DFT results

[r2SCAN meta-GGA] Mn2RhIr in I4/mmm, No. 139: principal EFG component V_zz at the Ir site = 8.75 ×10²¹ V/m², EFG asymmetry parameter η at the Ir site = 0.00, abs(C_Q) for Ir = 173 MHz, frequency of the uppermost Ir NQR line = 86.3 MHz
[r2SCAN+SOC] La3RuI3 in P21/m, No. 11 (remark: The undoped crystal's own electrons and holes change the coefficient by 10 μV/K or more up to 10²⁰ per cm³ at 300 K, up to 10²⁰ at 600 K and up to 10²¹ at 900 K, and the second set's often at heavier doping and lower temperature too. Those values hang on the overlap, and on giving electrons and holes the same relaxation time. r2SCAN can close a real gap): Seebeck coeff. (intrinsic, 2nd most conductive direction, 600 K) = 50 μV K⁻¹
[r2SCAN meta-GGA] Ba8Bi10O27 in R-3, No. 148: stiffness matrix element C14 = 2.5 GPa
[r2SCAN+SOC] Cr5Rh in P4/mmm: orbital magnetic moment of rhodium with spins along the a axis = -0.026 Bohr magnetons
[r2SCAN meta-GGA] YTaIr in Imma, No. 74: principal EFG component V_zz at the Ir site = -8.72 ×10²¹ V/m², EFG asymmetry parameter η at the Ir site = 0.53, abs(C_Q) for Ir = 172 MHz, frequency of the uppermost Ir NQR line = 89.9 MHz
[r2SCAN+SOC] GdOCl in P4/nmm: μ_orb of Gd (spins ∥ c) = 0.017 Bohr magnetons, orbital magnetic moment of gadolinium with spins along the a axis = 0.015 Bohr magnetons
[r2SCAN+rVV10 and r2SCAN] CuZn2AlTe4 in I-42m, No. 121: h⁺ polaron eff. mass = 0.54 m_e
[r2SCAN with HSE06 band edges] CaGe4O9 in C2, No. 5, Cl_O, Wyckoff position 4c at (0.22, 0.67, 0.4), growth conditions giving the defect its lowest formation energy: formation energy ΔE_f with the Fermi level at the center of the bandgap = 0.70 eV
[r2SCAN+rVV10 with HSE06 band edges] vertical PbBi2Te4/Bi2Te3 heterostructure of monolayers: conduction band lineup (PbBi2Te4 measured from Bi2Te3) = 0.051 eV
[r2SCAN meta-GGA] VMoAl in Cmcm: E above hull = 56 meV atom⁻¹
[r2SCAN+rVV10] Ba6RhO2 in C2/m, No. 12: N_5d(E_F) of Ba in states/(eV·Ba atom) = 0.45, N_4d(E_F) of Rh in states/(eV·Rh atom) = 0.068, N_2p(E_F) of O in states/(eV·O atom) = 0.028
[HSE06+SOC] SrYAgTe2S in Cmcm: undoped conductivity σ along lattice vector a divided by scattering time τ at 600 K = 8.8e-06 ×10¹⁸ per Ω m s, conductivity-to-relaxation-time ratio (undoped, b direction, 600 K) = 5.3e-06 ×10¹⁸ per Ω m s, intrinsic c-axis conductivity normalised by the relaxation time τ at 600 K = 1.9e-06 ×10¹⁸ per Ω m s